First-principles data

Nb<sub>5</sub>W (space group #12) / GGA-PBEsol / V/N: 17.1 Å³/atom
In3GaAl2As6 (space group Cm) / GGA-PBEsol / V/N: 25.4 Å³/atom
Y6N5F (space group C2/m) / r²SCAN+SOC / V/N: 14.7 Å³/atom
Hf<sub>4</sub>N<sub>5</sub> (space group #87) / GGA-PBEsol / V/N: 12.3 Å³/atom
La<sub>3</sub>Ag<sub>2</sub>Al<sub>4</sub> (space group #12) / SevenNet-l3i5 (machine-learned potential) / V/N: 25.0 Å³/atom
NbW (space group Cmmm) / SevenNet-0 (machine-learned potential) / V/N: 17.1 Å³/atom
ScInGaAlO<sub>6</sub> (space group #146) / MS0 / V/N: 10.4 Å³/atom
ZrOHBr (space group R3m) / HSE06+D3 / V/N: 14.8 Å³/atom